Simulation summary

sliding parallel H-MoTe₂ bilayer (initial stacking AbA BcB, final stacking AbA CaC), out-of-plane pressure of 0.5 GPa, stacking labeled bottom to top, anions in uppercase; r2SCAN+rVV10 (remark: not checked against measurements); shear domain-wall energy per unit length in the FK model 0.926 eV/nm; formation energy of a tensile domain wall within the FK model 1.491 eV/nm; width of a tensile domain wall in the Frenkel–Kontorova model 5.29 nm
parallel bilayer InSe sliding from the AbbA BccB to the AbbA CaaC configuration, in-plane lattice strained +2% along both axes, site letters run upward, cations lowercase and anions uppercase; r2SCAN+rVV10 (remark: not checked against measurements); shear domain-wall energy per unit length in the FK model 0.682 eV/nm; formation energy of a tensile domain wall within the FK model 1.115 eV/nm; width of a tensile domain wall in the Frenkel–Kontorova model 5.51 nm
antiparallel PtS₂ homobilayer switching from AbC AcB to AbC BaC stacking by interlayer sliding, out-of-plane pressure of 4 GPa, stacking labeled bottom to top, anions in uppercase; optB86b-vdW (remark: not checked against measurements; sensitive to the choice of valence shells); shear domain-wall energy per unit length in the FK model 1.367 eV/nm; formation energy of a tensile domain wall within the FK model 2.277 eV/nm; width of a tensile domain wall in the Frenkel–Kontorova model 3.29 nm